First-principles data

At the DFT-r2SCAN level, SrAgF4 (C2/m, no. 12) shows an elastic constant (C11) of 81.2 GPa, an elastic constant (C12) of 29.9 GPa, an elastic constant (C13) of 40.5 GPa, an elastic constant (C22) of 84.5 GPa, an elastic constant (C23) of 34.0 GPa and an elastic constant (C33) of 101 GPa.
According to DFT-r2SCAN, Y4Ni2Ru (C2/m) has an electrons per atom (filled shells, Y 4d) of 2.0, a band centre from the Fermi level (filled shells, Y 4d) of -1.98 eV, an electrons per atom (filled shells, Ni 3d) of 8.9, a band centre from the Fermi level (filled shells, Ni 3d) of -1.89 eV, an electrons per atom (filled shells, Ru 4d) of 7.6 and a band centre from the Fermi level (filled shells, Ru 4d) of -2.16 eV.